DFT results

| formula | space group | case | method | remark | CBM effective mass [m₀] |
|---|---|---|---|---|---|
| rhombohedral Li2Co3TaO8 (lithium cobalt tantalum oxide) | No. 166 | -1% [0001] uniaxial strain | PBE | - | 1.08 |
| trigonal ScInBN3 | No. 156 | - | PBEsol | - | 0.38 |
| orthorhombic PHF2 | No. 19 | - | r2SCAN+D3(BJ) | doubtful | 0.77 |
| orthorhombic ordered TiSn0.5Si0.5O4 | No. 47 | under an applied pressure of 16 GPa | vdW-DF-C09 | - | 0.86 |